DFT results

Calculations on KBiRu2O6 (#123) with MACE-MPA-0 (machine-learned potential) (remark: without LO-TO splitting) yield a highest Γ-point phonon frequency of 677 cm-1. Calculations on Sc5GaN6 (#12) (at the lattice parameters of Sc5InN6) with PBE yield an electron band mass of 0.30 m₀. Calculations on MnZnTe2 (#115) with PBEsol (remark: not the ground state; doubtful: it includes the strain energy of another functional's geometry) yield a formation energy per atom of -0.11 eV atom⁻¹. With PBE, we obtain for SnWO5 (#25) an electron band mass of 0.49 m₀. With PBE+U, we obtain for CsCrF4 (P-62m) a lattice parameter along the a axis of 9.834 Å and a c of 3.966 Å. Measurements on it find a = 9.65, c = 3.857 Å (hexagonal, 298 K, X-ray diffraction). With PBEsol, we obtain for Os6GeAs (R-3m) a DOS within ~0.2 eV of E_F of 0.881 states/eV per atom. Calculations on nisbite (nickel diantimonide) (-1.6% isotropic strain within the (010) plane) with r2SCAN yield a longest Sb–neighbour distance in the first coordination sphere of 2.870 Å and a strain along the (010) plane normal of 0.824 %. Calculations on Ca2TiGeN4 (#82) (-3% isotropic strain within the (001) plane) with PBEsol yield a strain along the (001) plane normal of 7.489 %. Calculations on InAl2As2Sb (P3m1) with PBEsol yield a formation energy per atom of -0.24 eV atom⁻¹. Calculations on Li2PbMgAsPO8 (#143) with PBEsol (remark: doubtful) yield a direction-averaged hole mass m_h (harmonic mean) of 3.663 m₀. With PBE, we obtain for ZrSi5N8 (#6) an electron band mass of 1.09 m₀. Calculations on WC-type NbN (P-6m2) with SevenNet-l3i5 (machine-learned potential) (remark: without LO-TO splitting) yield a highest Γ-point phonon frequency of 540 cm-1.